DFT results

BaVO3 (barium vanadium oxide) in Pm-3m, No. 221 by SCAN (remark: doubtful: it includes the strain energy of another functional's geometry) → formation energy from the elements -3.04 eV/atom
AgAlTiSe4 (silver aluminum titanium selenide) in I-4, No. 82 by HSE → formation energy from the elements -0.87 eV/atom
Ni-Au-Pd-Ag compound NiAuPd3Ag in P-6m2, No. 187 by HSE (remark: doubtful: it includes the strain energy of another functional's geometry) → formation energy from the elements -0.05 eV/atom
Na2O (sodium oxide) in P4_2/mnm, No. 136 by RPA@r²SCAN (remark: doubtful: it includes the strain energy of another functional's geometry) → formation energy from the elements -1.37 eV/atom; vs measured: Na2O (Fm-3m): formation enthalpy -414.22 kJ/mol, or -1.431 eV/atom (298.15 K)
HfNbSnS6 in P-31m by MACE-MPA-0 (machine-learned potential) (remark: doubtful: it includes the strain energy of another functional's geometry) → formation energy from the elements -0.91 eV/atom
CdBiP in C2 by GGA-PBEsol → formation energy from the elements 0.06 eV/atom
BaTiP2 (barium titanium phosphide) in R-3m, No. 166 by HSE → formation energy from the elements -1.06 eV/atom
SnSi3Sb4S4 in P1, No. 1 by r²SCAN+D3(BJ) (remark: doubtful: it includes the strain energy of another functional's geometry) → formation energy from the elements -0.25 eV/atom
InSbSeTe2 in R-3m, No. 166, 0% unlike-species pairs, R-3m ordering by rev-vdW-DF2 → formation energy from the elements -0.24 eV/atom
LaAsO4 in I4_1/a, No. 88 by HSE → formation energy from the elements -2.49 eV/atom; vs measured: LaAsO4 (P21/c): formation enthalpy -1556.9 kJ/mol (298 K)
CsInSe2 (cesium indium selenide) in C2/c, No. 15 by LDA (remark: doubtful: it includes the strain energy of another functional's geometry) → formation energy from the elements -0.87 eV/atom
CClN in R3m, No. 160 by LDA → formation energy from the elements 0.28 eV/atom
Fe-Ir-Ga-Al compound Fe2Ir4GaAl in P4/mmm, No. 123 by r²SCAN+rVV10 → formation energy from the elements -0.47 eV/atom
FeRh4Si2 (iron rhodium silicide) in R-3m, No. 166 by LDA → formation energy from the elements -0.56 eV/atom
Au4TeSe5 in I4/m, No. 87 by rev-vdW-DF2 (remark: doubtful: it includes the strain energy of another functional's geometry) → formation energy from the elements 0.05 eV/atom
A15 RuCr3 in Pm-3n, No. 223 by MACE-MPA-0 (machine-learned potential) → formation energy from the elements 0.09 eV/atom
InC4O2F2 in P-1, No. 2 by SevenNet-l3i5 (machine-learned potential) (remark: doubtful: it includes the strain energy of another functional's geometry) → formation energy from the elements -0.86 eV/atom
ZnBe3Te3S in Imm2, No. 44, 42% unlike-species pairs, Cm ordering by r²SCAN → formation energy from the elements -0.57 eV/atom
Ca5Mn5O13 (calcium manganese oxide) in P4/m, No. 83 by HSE (remark: not the ground state; doubtful: it includes the strain energy of another functional's geometry) → formation energy from the elements -2.37 eV/atom
NaLiHfTeO6 in R3 by SevenNet-l3i5 (machine-learned potential) → formation energy from the elements -2.09 eV/atom
SrLiZnAs2 (strontium lithium zinc arsenide) in I-4m2, No. 119 by PET-MAD-S 1.6 (machine-learned potential) → formation energy from the elements -0.86 eV/atom
Sc4AsTeSe3 in P1, No. 1, atomic ordering with P1 symmetry by HSE (remark: doubtful: it includes the strain energy of another functional's geometry) → formation energy from the elements -1.67 eV/atom
SrScS2 in Imma, P-1 order by PET-OMat-S (machine-learned potential) → formation energy from the elements -1.87 eV/atom
AlTe3 in Cmcm by PET-OMat-S (machine-learned potential) (remark: doubtful: it includes the strain energy of another functional's geometry) → formation energy from the elements -0.03 eV/atom